## NbSSe3W [Pmn2_1], 2D form, 3L
LDA results
remark: doubtful
work function: 5.80 eV

## As5GaIn7Sb3 [R3m], V_{Sb}⁰ (site 1 of 3), cell size N_atoms = 48
GGA-PBEsol results
remark: doubtful: it relaxed to a cell whose proportions differ from the given one's by over 8%
net spin moment of the cell: 0.389 μB
largest spin moment on one atom: 0.035 μB

## AlIn5P3Sb3 [Cm]
HSE results
calculated widest gap near the Fermi level: 0.562 eV
calculated gap between filled and empty levels: 0.562 eV

## Y6ZnSe5 [C2/m], (010) surface, 12.1 Å film
HSE results
density of states within about 0.2 eV of the Fermi level: 0.374 states/eV per atom

## palladium iron chloride PdFeCl4 [I-4], V_{Pd}⁰, cell size N_atoms = 24
r²SCAN results
mean outward shift of the defect site's first shell of neighbours: 0.175 Å
largest shift of a host atom: 0.211 Å

## potassium scandium hydride K3ScH6 [C2/m]
r²SCAN results
volume: 18.0 Å³ per atom

## MgNi intermetallic [P6_3/mmc], (10-10) surface, 4.3 Å thick layer
MACE-MPA-0 (machine-learned potential) results
surface energy: 1.34 J/m²

## hafnium titanium telluride HfTi2Te3 [P-62c]
GGA-PBEsol results
energy of mixing from TiTe and HfTe in the P-6m2 structure: 16.22 meV/atom

## beta-USi2 [P6/mmm], (11-20) surface, 8.0 Å film
GGA-PBEsol results
work function: 3.85 eV
experimental value: USi2 (phase not stated): work function = 3 eV (thermionic emission)

## tantalum ruthenium silicide TaRuSi [P2_1/m]
HSE results
density of states within about 0.4 eV of the Fermi level: 0.448 states/eV per atom

## Ga3InSe2Te2 [R3m], Cd_{Ga} (next to 1 Ga and 3 Se), 1 out of 12
LDA results
calculated widest gap near the Fermi level: 0.271 eV
calculated gap between filled and empty levels: 0.000 eV

## RhCo3Al4 intermetallic [P4/mmm], Ru_{Rh}, 1 out of 4
r²SCAN results
lattice constant a: 2.870 Å
lattice constant c: 11.42 Å
mean distance from the doped site to its 14 nearest neighbours: 2.682 Å
change in volume per atom: 0.088 %

## Sn2SSe3 [Cm], sheet, 2 layers
PBEsol+D3 results
calculated band gap: 0.72 eV

## Ag3Zn3Al2 intermetallic [C2/m]
GGA-PBEsol results
lowest optical phonon at the zone centre (negative if imaginary): -25.83 cm⁻¹

## Cr3Al4 [I4/mmm]
GGA-PBEsol results
remark: without LO-TO splitting
highest zone-center phonon: 402 cm⁻¹

## Fe6Co2Pt intermetallic [Immm]
EAM (force field) results
volume: 11.5 Å³ per atom